Q: What does r2SCAN+U, with Eu²⁺ and U = 5 eV give for Eu8Cl15F in Pm?
A: The band gap with the 4f electrons by r2SCAN+U is 3.36 eV.

Q: What does DFT (r2SCAN) give for NbK4Sb3O12 in R-3m?
A: The density is 4.60 g/cm³, the energy above competing phases is 24 meV/atom and the cohesive energy is 4.59 eV/atom.

Q: What does DFT (r2SCAN) give for Li2TcCl6 in R-3?
A: The Bader charge of Cl is -0.59 e.

Task: estimate the DFT (r2SCAN) result for Ag3F8 in Cmce.
Answer: energy of formation -1.18 eV/atom